| compound | symmetry | system | method | remark | result |
|---|---|---|---|---|---|
| magnesium nickel germanide (MgNi9Ge2) | P4/mmm | neutral germanium vacancy, 48-atom cell | GGA-PBEsol | - | density of states within about 0.4 eV of the Fermi level 1.015 states/eV per atom; spin polarisation near the Fermi level -26.13 %; net spin moment of the cell 8.859 μB; largest spin moment on one atom 0.406 μB |
| L12 VPd3 | - | molybdenum substitutional on vanadium, 25% Mo | mBEEF | doubtful: the average over energy may be far from the value at the Fermi level itself, and can even change the other way | density of states within about 0.4 eV of the Fermi level 0.820 states/eV per atom; spin polarisation near the Fermi level 64.04 % |
| HfIrRhSn intermetallic | I-4m2 | iron substitutional on iridium, 12.5% Fe | r2SCAN+SOC | doubtful: the average over energy may be far from the value at the Fermi level itself, and can even change the other way | density of states within about 0.4 eV of the Fermi level 0.310 states/eV per atom |
| scandium hafnium carbide (ScHf5C6) | C2/m | zirconium substitutional on hafnium (site 1 of 3), 1 in 20 | HSE06 | - | density of states within about 0.4 eV of the Fermi level 0.192 states/eV per atom |
| Pt3Al | I4/mcm | Bi substituting for Al, 1 in 8 | GGA-PBEsol | - | density of states within about 0.4 eV of the Fermi level 0.517 states/eV per atom |
| La2Pt3AgGe4 | C222 | - | optB88-vdW | - | density of states within about 0.4 eV of the Fermi level 0.455 states/eV per atom |
| calcium aluminum oxide (Ca2AlO4) | I4/mmm | - | HSE12s | - | density of states within about 0.4 eV of the Fermi level 0.585 states/eV per atom |
| Sc2CoAl3 intermetallic | P6_3/mmc | neutral cobalt on the scandium site, 36-atom cell | HSE12s | doubtful: the cells may be in different spin or electronic states, so their differences needn't come from the stated change | density of states within about 0.4 eV of the Fermi level 0.426 states/eV per atom |
| Sr2Ir3PtGa4 intermetallic | P-4m2 | aluminum substitutional on gallium (site 1 of 3), 1 in 16 | HSE06 | - | density of states within about 0.4 eV of the Fermi level 0.295 states/eV per atom |
| La3CSb | P6_3/mmc | bismuth substitutional on antimony, 1 in 6 | r2SCAN+rVV10 | - | density of states within about 0.4 eV of the Fermi level 0.784 states/eV per atom |
| lanthanum platinum arsenide (La2Pt3As) | Fmmm | - | HSE06 | - | density of states within about 0.4 eV of the Fermi level 0.351 states/eV per atom |
| Ta5Ni4P4 | P-1 | neutral P vacancy, 26-atom cell | GGA-PBEsol | - | density of states within about 0.4 eV of the Fermi level 0.535 states/eV per atom |
| Mo10Si5P | C2 | - | r²SCAN | - | density of states within about 0.4 eV of the Fermi level 0.677 states/eV per atom |
| Ta2Zn3Al3 | Pmmm | In substituting for Zn (next to 4 Al, 4 Ta and 4 Zn), 1 in 12 | r²SCAN | - | density of states within about 0.4 eV of the Fermi level 0.325 states/eV per atom |
| molybdenum phosphide (MoP2) | Cmc2_1 | indium substitutional on molybdenum, 8.33% In | HSE06 | - | density of states within about 0.4 eV of the Fermi level 0.151 states/eV per atom |
| yttrium copper arsenide (Y2CuAs2) | P6_3/mmc | lutetium substitutional on yttrium, 1 in 12 | r²SCAN | - | density of states within about 0.4 eV of the Fermi level 0.300 states/eV per atom |
| MgHfZrIn | Pmmm | - | HSE06 | - | density of states within about 0.4 eV of the Fermi level 0.641 states/eV per atom; energy of mixing from MgZr2In and MgHf2In in the P4/mmm structure -7.322 meV/atom |
| hafnium zirconium platinum telluride (HfZr2PtTe8) | P3m1 | selenium substitutional on tellurium (site 3 of 8), 1 in 32 | GAM | - | density of states within about 0.4 eV of the Fermi level 0.282 states/eV per atom |
| neptunium nickel silicide (NpNi2Si2) | I4/mmm | lead substitutional on silicon, 1 in 16 | MS-B86bl | - | density of states within about 0.4 eV of the Fermi level 1.325 states/eV per atom; spin polarisation near the Fermi level -18.59 %; net spin moment of the cell 0.150 μB; largest spin moment on one atom 3.458 μB |
| Mn3FePt2Al6 intermetallic | I4mm | - | BEEF-vdW | - | density of states within about 0.4 eV of the Fermi level 0.662 states/eV per atom; spin polarisation near the Fermi level -53.73 %; largest spin moment on one atom 1.756 μB |
| CaMnIn5 intermetallic | P4/mmm | - | LDA | - | density of states within about 0.4 eV of the Fermi level 0.553 states/eV per atom; largest spin moment on one atom 3.317 μB |
| scandium palladium germanide (Sc3Pd2Ge4) | C2/m | arsenic substitutional on germanium (9-fold site), 1 in 12 | HSE06 | - | density of states within about 0.4 eV of the Fermi level 0.254 states/eV per atom |
| B1 TaC | - | platinum substitutional on tantalum, 1 in 16 | GGA-PBEsol | - | density of states within about 0.4 eV of the Fermi level 0.357 states/eV per atom |
| Heusler Co2MnGa | Fm-3m | Ni substituting for Co, 1 in 16 | LDA | - | density of states within about 0.4 eV of the Fermi level 0.734 states/eV per atom; spin polarisation near the Fermi level 53.24 %; net spin moment of the cell 33.39 μB; largest spin moment on one atom 2.665 μB |